DFT results

Ta3Ge2 (P4/mbm), neutral Ta vacancy (6-fold site), 30-atom cell; r2SCAN meta-GGA; electronic density of states near the Fermi level (within about 0.4 eV): 0.387 states/eV per atom
KLi2Sb, (010) slab, about 14 Å thick, orientation given in the ordered crystal's axes, with silver in place of the outermost lithium; DFT (PBEsol); electron affinity (EA): 2.86 eV
SbZnZr4 (P4/mcc, No. 124), (101) surface plane, 8.6 Å thick film; SG4 (remark: doubtful: it includes the strain energy of another functional's geometry); surface energy σ: 1.67 J m⁻²
Ga4RhSc5 (P4/mmm, No. 123), (110) surface plane, 9.3 Å thick film; r2SCAN-L; electron work function: 3.75 eV
In2SnSe (I-42d), (110) surface, 6.7 Å film; WC; electron affinity (EA): 4.17 eV
Mn2SiW (Fm-3m, No. 225), (110) surface plane, 6.1 Å thick film; HISS (remark: doubtful); electron work function: 4.67 eV
In2Bi3Sb (P-6m2); r2SCAN+rVV10 (remark: doubtful: the cell and its end members may not have kept one structure); ΔE_mix vs. P6/mmm InBi2 and P6/mmm InSb2: 1.292 meV/atom
S4SnZn3 (P-43m, No. 215); r2SCAN+rVV10 (remark: doubtful: it includes the strain energy of another functional's geometry); E_f: -0.68 eV/atom
Cd3Hg3S4Te2 (P3m1, No. 156), neutral vacancy on the Hg sublattice (VHg) (site 3 of 3), 48-atom host supercell, chemical potentials taken from the elemental phases; r2SCAN+SOC; formation energy: 1.01 eV
Ag8Cu (P-31m), neutral Cu-on-Ag antisite (next to 9 Ag and 3 Cu), 27-atom cell, Cu-rich; DFT (PBEsol); formation energy: 0.37 eV
Cd2SnTe5Zn2 (Cm, No. 8), neutral vacancy on the Te sublattice (VTe) (next to 2 Zn), 30-atom host supercell, chemical potentials taken from the elemental phases; MACE-MPA-0+D3(BJ) (machine-learned potential); formation energy: 0.70 eV
In3AsS3 (Cm), (010) surface, 10.1 Å film; DFT (PBEsol); surface energy σ: 0.42 J m⁻²
PdZn3 (I4/mmm), neutral Zn vacancy (site 1 of 2), 36-atom cell, Zn-rich; r2SCAN meta-GGA; formation energy: 0.98 eV
BBrCl4Sc4 (C2/m, No. 12), (010) surface plane, 3.6 Å thick film; r2SCAN meta-GGA; average nearest-neighbor distance ⟨dNN⟩: 2.404 angstrom; film thickness (nucleus to nucleus): 3.845 angstrom; shortest interatomic distance: 2.225 angstrom
cuprous telluride (Cmcm, No. 63), two-dimensional structure, 1-layer; rVV10; E_f: 0.15 eV/atom
Sc4PS4 (I4/m); DFT-LDA; electronic density of states near the Fermi level (within about 0.4 eV): 0.310 states/eV per atom
AlIn5P6 (Pmm2, No. 25), substitutional Hg impurity at the In site (HgIn) (site 2 of 3), on 1 of 10 sublattice sites; r2SCAN meta-GGA; lattice parameter a: 4.117 angstrom; unit-cell parameter b: 12.40 angstrom; c lattice constant: 5.799 angstrom; ⟨d⟩ from the doped site to its 4 NNs: 2.546 angstrom; relative change in mean atomic volume: -0.243 %
Ba2LaO6Ru (R-3, No. 148), substitutional Sn impurity at the Ru site (SnRu), on 1 of 4 sublattice sites; r2SCAN meta-GGA (remark: not the ground state); M_tot per cell: 8 μB; largest single-site spin moment (m_max): 1.621 μB
Pt8Sn (I4/mmm, No. 139), (110) surface plane, 11.8 Å thick film; r2SCAN meta-GGA; average nearest-neighbor distance ⟨dNN⟩: 2.753 angstrom; film thickness (nucleus to nucleus): 9.811 angstrom; shortest interatomic distance: 2.728 angstrom
ordered In0.2Al0.8As0.4Sb0.6 (Cm, No. 8), (010) surface plane, 8.5 Å thick film; DFT-LDA; electron affinity (EA): 4.20 eV
Cu5In (Cmmm, No. 65); r2SCAN meta-GGA; atomic volume: 13.0 Å³ per atom
InSbSe5Sn2 (P2_1, No. 4), substitutional Bi impurity at the Sn site (BiSn) (2-fold site), on 1 of 8 sublattice sites; HSE06 hybrid DFT (remark: doubtful: it includes the strain energy of another functional's geometry); energy of substitution: 0.73 eV
MgN2Zr (Pnma, No. 62), substitutional Al impurity at the Mg site (AlMg), on 1 of 8 sublattice sites; DFT (PBEsol); calculated largest energy gap near the Fermi level: 1.214 eV; calculated E_LUMO − E_HOMO: 0.000 eV
Al3Au2NiSc2Zr, (010) slab, t_film ≈ 12 Å, surface ∥ parent {10-10}_hex, Cu replacing the outermost Au; DFT-LDA; electronic density of states near the Fermi level (within about 0.2 eV): 0.656 states/eV per atom